- a-InGaZnO (In:Ga:Zn = 1:1:4), O atom (bonded to 2 In and 2 Zn; 2.64 Å from the defect) at interstitial H (charge +1; as a hydroxyl; nearest metals Zn at 2.5 Å, In at 2.6 Å, Ga at 2.7 Å, In at 2.8 Å and Zn at 2.9 Å): r2SCAN (remark: not checked against measurements; a learned potential made the glass; without the cell's charged background, about 0.2 eV higher per unit of positive charge; with the core hole its sign may differ) O 1s BE shift (initial state only) vs. mean O BE of the defect-free film 0.19 eV, initial-state contribution to the O 1s binding energy shift, referenced to the same atom with no defect present 0.07 eV
- the aqueous cleavage of the Si-O bond of Si(OH)F2-OSiH3 (a cluster model of SiO2) by HF2⁻, 3 further explicit waters, etchant at 1 mol/L, associative path: DLPNO-CCSD(T)/CBS//B3LYP-D4 plus ωB97M-V/SMD solvation (remark: this method missed its lab check; in ωB97M-V/SMD it lies below a neighboring minimum, so is no barrier from that side) Gibbs free energy change at 25 °C from the isolated reactants to the third transition state (transfer of hydrogen) 13.9 kJ mol⁻¹
- polar orthorhombic (Pca21) HfO$_2$, biaxially strained (+1%) (111) film, monodomain state, direction 1 the long axis and direction 3 the polar axis, with P measured from fluorite: r2SCAN (remark: not checked against measurements) stiffness coefficient C11 350 GPa, stiffness coefficient C22 408 GPa, stiffness coefficient C33 403 GPa, stiffness coefficient C23 126 GPa, stiffness coefficient C13 95 GPa, stiffness coefficient C12 128 GPa
- ZrO$_2$(-111) (monoclinic, clean surface), surface Zr atom (bonded to 6 O, and to O of the adsorbate; 1.3 Å below the adsorbate-free surface's top heavy atom) beside intact adsorbed EtOH, 0.75 nm⁻² coverage: r2SCAN ΔSCF on r2SCAN+rVV10 geometries (remark: its lab check passed, but had no case like this; its calibration, in a metal, may not carry over; less sure for a transition metal in a compound) zirconium 3d5/2 ionisation energy referred to the adsorbate-free surface's vacuum level after calibration against a single measured line 186.78 eV